When an inhibitor layer of aniline (bound by aniline + OH* → C6H6N* + H2O) on amorphous SiO2 with 4.1 OH/nm² (1.45 nm² slab cell, inhibitor loading 0.7 molecules/nm²) is calculated with r²SCAN+rVV10 (remark: one patch of a glass that a learned potential made; the slab has a lower form; this layer may not form), the mean N–Si bond distance between adsorbate and surface is 1.71 Å, the average total Bader charge of the largest chemisorbed fragment of a molecule is -0.77 e and the shift in the slab cell's dipole moment on inhibitor coverage, relative to the uninhibited surface (positive end towards vacuum counted as positive) is 0.16 e Å. When an inhibitor layer of aniline (bound by aniline → C6H6N* + H*, opening a bond of the surface) on silicon (100)-(2×1) surface in which every dimer carries one NH2 group and one hydrogen atom (NH2 always on the same side of the row) (1.18 nm² slab cell, inhibitor loading 0.8 molecules/nm²) is calculated with r²SCAN+rVV10 (remark: this layer may not form), the mean N–Si bond distance between adsorbate and surface is 1.74 Å, the average total Bader charge of the largest chemisorbed fragment of a molecule is -0.81 e and the shift in the slab cell's dipole moment on inhibitor coverage, relative to the uninhibited surface (positive end towards vacuum counted as positive) is 0.05 e Å. We ran r²SCAN+rVV10 on an inhibitor layer of imidazole (bound by imidazole → C3H3N2* + H*, opening a bond of the surface) on a-Si3N4 with 4.3 NH2/nm² and 4.3 NH/nm² (1.16 nm² slab cell, inhibitor loading 0.9 molecules/nm²) (remark: one patch of a glass that a learned potential made; sensitive to the site; the slab has a lower form; this layer may not form) and found that its mean N–Si bond distance between adsorbate and surface is 1.79 Å, its average total Bader charge of the largest chemisorbed fragment of a molecule is -0.85 e and its shift in the slab cell's dipole moment on inhibitor coverage, relative to the uninhibited surface (positive end towards vacuum counted as positive) is -0.53 e Å.